Computed values

We ran HSE06 on a cubic double perovskite Ba2YMoO6(110) slab (film 11.8 angstroms in thickness) and found that its density of states within about 0.2 eV of the Fermi level is 0.356 states/eV per atom.
We ran r²SCAN+D3(BJ) on ZrPt2Se3Te3 (Cm) and found that its computed band gap is 0.00 eV.